DFT results

monoclinic GeHf2O8Sn [Pm], substitutional N on the O site (site 5 of 8), 1-in-16 replacement
functional: DFT-PBEsol
ΔE_sub: 5.37 eV

tetragonal Al3Zr, (100) slab, 10.0 Å thick film
functional: EAM (force field)
surface energy σ: 1.03 J/m^2

monoclinic AuNiSn4 [P2_1/c], (001) slab, 9.9 Å thick film
functional: DFT (r2SCAN)
average distance from each atom to its closest neighbor: 2.619 angstrom
extent of the slab's atomic coordinates along the surface normal: 7.659 angstrom
minimum distance between any two atoms: 2.496 angstrom

BaAgSb [I41md], (100) surface, 7.1 Å film
functional: DFT-PBEsol
E_vac − EF: 3.34 eV

MgTi2Nb [P4/mmm], (110) surface, 11.7 Å film
functional: DFT (r2SCAN)
E_vac − EF: 4.28 eV

orthorhombic Al7As6GaSb2 [Pmm2]
functional: SevenNet-l3i5 (machine-learned potential)
GaAl7As8–GaAl7Sb8 mixing energy (Pmm2 endmembers as reference): 38.57 meV per atom

rhombohedral Nb3Pt2V3 [R32], (10-10) slab, 10.1 Å thick film
functional: hybrid DFT (HSE06)
calculated band gap Eg: 0.00 eV

tetragonal MoP [I4_1md], (110) slab, 5.6 Å thick film
functional: BEEF-vdW
near-Fermi-level density of states (DOS, window half-width ≈ 0.2 eV): 1.115 states/eV per atom

hexagonal ordered Hf0.125Zr0.875N [P-6m2], substitutional S on the N site (site 1 of 4), 12.5% S doping
functional: DFT (r2SCAN)
cell length a: 3.211 angstrom
c: 22.73 angstrom
mean dopant–neighbour distance over the 6 closest atoms: 2.630 angstrom
volume change per atom: 5.718 %

orthorhombic CuLa2Mg4Pt [Amm2], (010) slab, 8.7 Å thick film
functional: DFT (r2SCAN)
surface energy σ: 1.01 J/m^2

trigonal Pt4Se10Sn [P-3m1], substitutional Ga on the Sn site, 1-in-4 replacement
functional: r2SCAN+D3(BJ)
near-Fermi-level density of states (DOS, window half-width ≈ 0.4 eV): 0.152 states/eV per atom

rhombohedral HfN2Y [R-3m]
functional: DFT-PBEsol
lowest zone-centre optic mode frequency (negative when imaginary): 141.3 cm^-1

rhombohedral CHf6N5 [R-3]
functional: hybrid DFT (HSE06)
near-Fermi-level density of states (DOS, window half-width ≈ 0.4 eV): 0.171 states/eV per atom

orthorhombic Ag2CaS4Si [I222]
functional: mBJ
absorption edge at α = 10 μm⁻¹: 3.337 eV
power reflection coefficient at 589 nm: 17.40 %
index of refraction at 589 nm: 2.431
optical extinction coefficient at a wavelength of 589 nm: 0.006
index of refraction at 193 nm: 2.179
optical extinction coefficient at a wavelength of 193 nm: 1.278

rhombohedral NiSi2Sr [R-3m], substitutional Sb on the Si site, 1-in-16 replacement
functional: hybrid DFT (HSE06)
ΔE_sub: 0.31 eV

tetragonal GaRhZn2 [P4/mmm], neutral Zn monovacancy, 32 atoms/cell
functional: DFT-PBEsol
near-Fermi-level density of states (DOS, window half-width ≈ 0.4 eV): 0.401 states/eV per atom